At the r²SCAN+SOC level, S substituting for B (site 4 of 4) in TiNb3B4 [Pmm2] (1 in 16) (remark: doubtful: it includes the strain energy of another functional's geometry) shows a substitutional energy of 0.56 eV.

According to BLYP, a Cr substitutional on Si in ZrSiO4 (zirconium silicate) [I41/amd, No. 141] (substitution level 1/8) (remark: doubtful: it includes the strain energy of another functional's geometry) has a substitutional energy of 2.54 eV.

According to r²SCAN, a Pb substitutional on Ti in LiNbO3-type zinc metatitanate (substitution level 1/8) has a substitutional energy of 7.51 eV.

According to r²SCAN+D3(BJ), Cl substituting for Se (site 3 of 5) in HfZr2SSe5 [P3m1] (1 in 20) has a substitutional energy of -0.33 eV.